Calculated properties

Mo2S2SeTe, free-standing 2D crystal, biaxially strained in plane by +2.4% by DFT-r2SCAN (remark: doubtful: two programs disagree under PBEsol) -> absorbed-to-incident intensity ratio I_abs/I_0 at 589 nm (free-standing film) 8.798 %, absorbed-to-incident intensity ratio I_abs/I_0 at 193 nm (free-standing film) 10.10 %
Pb2SeTe, sheet, on the lattice of Sn2SeTe by DFT-HSE06 -> absorbed-to-incident intensity ratio I_abs/I_0 at 589 nm (free-standing film) 22.37 %, absorbed-to-incident intensity ratio I_abs/I_0 at 193 nm (free-standing film) 6.872 %